DFT results

Formula & Space group & Case & Method & Remark & Result \\
\hline
[WO2(C2H2O3)(OH)]- (solvent: water) & - & distorted square pyramidal, singlet, ligand bound by 1 alcohol O and 1 carboxyl O; ligand, in any protonation state: glycolate & ωB97M-V/SMD//B3LYP-D4 with no outer waters & - & Wiberg bond order from W to the ligand's alcohol O 0.75; Wiberg bond order from W to the ligand's carboxyl O 0.40; Wiberg bond order from W to oxo 1.61; Wiberg bond order from W to hydroxide 0.78 \\
silicon-doped Hf0.75Zr0.25O2, monoclinic P21/c polymorph, 6.25% cation-site doping & - & stress-free, one quasi-random Hf23Zr7Si2O64 cell & r2SCAN+rVV10 & not checked against measurements & shortest edge of the pseudocubic cell 5.100 Å; middle edge of the pseudocubic cell 5.114 Å; longest edge of the pseudocubic cell 5.337 Å \\
CH3C(CH)OH adsorbed on Al-terminated NiAl(100) & - & - & optB88-vdW//rev-vdW-DF2 & the same calculation in rev-vdW-DF2 missed its lab check; some starts fell apart, so it may be short-lived & formation energy (against CH4(g), H2O(g) and H2(g)) 1.90 eV \\
α-Al2O3 & R-3c & C on Al's site, net spin 2 μB at charge +3 and 1 μB at charge +2 & DFT-r2SCAN & one charge would lose its carrier to a band; such barriers missed their lab check, and real ones can be far lower & classical capture barrier from the configuration-coordinate curves (hole capture at charge +2) 0.38 eV \\
4H-SiC & P63mc & Ti on Si's site next to interstitial F, 4H polytype, charge +1, nearly C3v symmetry, atom: the defect's F, with 1 C and 1 Ti as neighbours & DFT-r2SCAN & - & on-site force constant (stiffest axis, with all other atoms held) 47.2 eV/Å²; on-site force constant (middle axis, with all other atoms held) 1.65 eV/Å²; on-site force constant (softest axis, with all other atoms held) 1.40 eV/Å² \\
amorphous indium gallium zinc oxide with an atomic ratio of In:Ga:Zn = 4:2:3 & - & metal atom (of those within 4 Å) whose 1s level changes most at interstitial H (charge +1) & LAK on r2SCAN geometries & such values missed their lab check, which had only other elements; a learned potential made the glass; some sites aren't minima in HSE06; some sites include a lasting rearrangement of the glass & size of the quadrupole coupling C_Q of ¹¹⁵In (mean over 10 sites where that is In) 194 MHz; size of the quadrupole coupling C_Q of ¹¹⁵In (lowest of 10 sites where that is In) 39 MHz; size of the quadrupole coupling C_Q of ¹¹⁵In (highest of 10 sites where that is In) 345 MHz; scatter (1σ) of the size of the quadrupole coupling C_Q of ¹¹⁵In (over 10 sites where that is In) 84 MHz; size of the quadrupole coupling C_Q of ¹¹⁵In (mean over the 6 sites where it's bonded to 5 O) 198 MHz \\
bare Ta(110) & - & reaction AlMe2(OiPr) → AlMe(OiPr)* + Me* (dissociative adsorption), 1.23 nm² cell & r2SCAN+rVV10 & the saddle may be that of another motion & zero-point correction to the activation barrier (from the adsorbed state) -0.02 eV; zero-point correction to the transition-state energy (relative to the separated reactants) -0.03 eV \\
alpha-quartz GeO2 & - & Pt_i center, with the pure elements as reservoirs & rev-vdW-DF2 with HSE06 band edges & a lower state may be missing; an unsure finite-size correction; not checked against measurements & formation energy with Fermi level in mid gap 2.92 eV; most stable charge with Fermi level in mid gap 2 e \\
monoclinic HfO2 & - & Zr_Hf-Zr_Hf, charge -1, spin 1/2, about C1 symmetry, nucleus: Hf with 7 O at 2.03 to 2.25 Å, 3.35 Å from the atom with the most spin & DFT-HSE06 & hardly checked against measurements for such a metal; the isotropic part lacks core polarization & isotropic ¹⁷⁷Hf hyperfine coupling a -6.42 MHz; axial ¹⁷⁷Hf hyperfine coupling b (A∥ = a + 2b) 0.81 MHz \\
diffusion of the pair of substitutional Cu and a vacancy on Ti sites along the Σ3 (112)[1-10] symmetric tilt grain boundary in rock-salt TiN & - & - & DFT-PBEsol & not checked against measurements & migration barrier (along [1-10]) 2.93 eV; migration barrier (along [11-1]) 4.27 eV; migration barrier in the easiest direction minus the bulk's -0.07 eV; migration barrier in the easiest direction minus the bulk's, plus the segregation energy -1.87 eV \\
Re grain-boundary diffusion in the (11-22)[1-100] symmetric tilt GB of HCP Ru & - & - & DFT-PBEsol & the same calculation in r2SCAN missed its lab check & segregation energy from its most stable site in bulk Ru (negative if bound) -0.05 eV \\
H-terminated Si0.5Ge0.5(100)-(2×1) (one H per dimer atom) & - & band of the N-C stretch of CH2 bonded to C and N (mixed with the N-C stretch of CH3 bonded to N; the higher in wavenumber of 2 such; 3 modes per cell) at the reacting site after the step Si-H* + Hf(NEtMe)4 → Si-Hf(NEtMe)3* + HNEtMe, 1.2 nm² cell & r2SCAN+rVV10 & one random arrangement of the alloy; the product may have lower forms & mean length of the stretching bonds 1.453 Å; Cartesian force constant between the bond's two atoms (along the bond) 19.1 eV/Å²; share of the named motion in the band 40 % \\
hydroxylated wurtzite ZnO(0001) with 5.6×10¹⁴ cm⁻² bridging OH groups & - & reaction O-H* + In(NMe2)3 → O-In(NMe2)2* + HNMe2 (first ligand exchange), 1.08 nm² cell & RPBE//r2SCAN+rVV10 & r2SCAN+rVV10 missed its lab check on barriers; a more strongly bound state lies off this path; the polar slab has an unscreened field & activation barrier (from the adsorbed state) -0.25 eV; overall barrier (largest rise from any state to a later one, desorption included) 0.00 eV \\
AlP:C (F-43m, N_C = 3.8×10²⁰ cm⁻³, 1.56% of P sites) & - & periodic array of neutral dopants, at the undoped r2SCAN lattice, no spin-orbit coupling & LAK on r2SCAN geometries & not checked against measurements & number of free holes per dopant 1 \\
an O vacancy in amorphous In-Si oxide (In:Si = 14:1) & - & 19 sampled sites that can trap electrons, Fermi level at the conduction band minimum & HISS & a learned potential made the glass; not checked against measurements & share of sites whose stable charge is +2 79 %; share of sites whose stable charge is 0 21 % \\
saturated GaAs(110) with one Ga–OH bond per topmost Ga and one As–H bond per topmost As & - & band of the Mo-Cl stretch of Cl bonded to Mo (mixed with the skeletal bend at Mo bonded to Cl and three O; one mode per cell) at the reacting site after the step O-H* + MoO2Cl2 → O-MoO2Cl* + HCl, 1.4 nm² cell & DFT-PBEsol & the product may have lower forms & mean length of the stretching bonds 2.250 Å \\